Simulation summary

With r²SCAN+D3(BJ), we obtain for triclinic Te<sub>5</sub>S in P1, no. 1 (remark: doubtful: the cell and its end members may not have kept one structure) an alloy formation energy referenced to the P3221 phases of sulfur and tellurium of 21.32 meV per atom.